Simulation summary

Q: What does HSE06 give for tetragonal Ba2WO4 (space group I4/mmm, #139) (remark: without LO-TO splitting)?
A: The top optical phonon is 630 cm-1.

Q: What does HSE06 give for cubic Pt4AlGa3Ge4 (space group P-43m, #215) (+1% uniaxial strain along [001])?
A: The calculated band gap is 0.00 eV.

Task: estimate the PBEsol result for Hg3TeS2 (space group C2).
Answer: mean electron mass 0.57 m_e

Q: What does PBEsol give for tetragonal ZrAu (space group P4/nmm, #129)?
A: The energy of formation is -0.58 eV/atom.

Q: What does PBEsol give for rhombohedral KLi2Cu3P2 (space group R-3m, #166)?
A: The energy of formation is -0.37 eV/atom.

Task: estimate the TASK result for rhombohedral Mg2In3GaO8 (space group R-3m, #166) (-1.2% biaxial strain in the (11-20) plane).
Answer: calculated band gap 3.95 eV

Q: What does DD-r2SCANH give for AlBN2 (space group P-4m2) (+1.5% biaxial strain in the (110) plane, other dimensions held)?
A: The calculated smallest direct gap is 5.146 eV.

Task: estimate the r2SCAN result for hexagonal LaAgCuAl3 (space group P-6m2, #187).
Answer: phonon-limited resistivity at 300 K 17.6 μΩ cm

Q: What does revTPSS give for orthorhombic Nb2TaMo3 (space group Cmm2, #35)?
A: The density of states within about 0.2 eV of the Fermi level is 0.732 states/eV per atom.

Task: estimate the PBEsol result for AuCu2PSe4 (space group I-42m).
Answer: volume 21.2 Å³/atom

Q: What does optB88-vdW give for monoclinic Ca2Sn3O8 (space group C2/m, #12) (+2% uniaxial strain along [010], other dimensions held)?
A: The calculated band gap is 2.13 eV.

Q: What does r2SCAN give for MgLa2Y (space group P4/mmm) (remark: without LO-TO splitting)?
A: The top optical phonon is 188 cm-1.